First-principles data

We ran HSE06 hybrid DFT on rocksalt scandium monosulphide in Fm$\bar{3}$m ([001] axis strained uniaxially by -2.25%) (remark: without LO-TO splitting) and found that its top zone-centre optical mode is 377 1/cm.